crystal  symmetry  system  method  remark  substitution energy [eV]
LaRhP  I4_1md, #109  C(P) center, 1 in every 10 substituted  r²SCAN+SOC  doubtful: it includes the strain energy of another functional's geometry  3.38
CaY2Au2CuIn3  Cm, #8  Li(Au) center, 1 in every 6 substituted  GGA-PBEsol  -  1.53